DFT results

Within harmonic transition-state theory on r²SCAN+rVV10//rev-vdW-DF2, the reaction SiH* → H* + Si* on Si-terminated C49-TiSi2(021) (axes a < c < b) (remark: the same calculation in rev-vdW-DF2 missed its lab check on barriers) is found to have a log10(k_f/s⁻¹) at 200 °C of 8.4, a log10(k_f/s⁻¹) at 300 °C of 9.2, a log10(k_f/s⁻¹) at 400 °C of 9.7 and a log10 k_b (s⁻¹ per site, unit coverages) at 300 °C of 8.4. Within DFT-PBEsol, Pt5AlP (P4/mmm) (r2SCAN structure) is found to have an average Fermi velocity of 7.05 ×10⁵ m/s. Within CCSD(T)//ωB97X-D3(BJ), the homogeneous gas reaction in which MoOF4 and AlH3 swap ligands to yield MoH(O)F3 and AlH2F (remark: not checked against measurements; its basis overbinds saddles with such heavy atoms, so the barrier is probably too low) is found to have a TS enthalpy at 298 K relative to separated reactants (singlet pathway, step 2 of 2) of -125.3 kJ/mol. the gas-phase dissociation HfCl3(SMe) → HfCl2(SMe) + Cl was studied in CCSD(T)//ωB97X-D3(BJ) (remark: not checked against measurements), where its energy required to break the bond at T = 0 K equals 5.29 eV.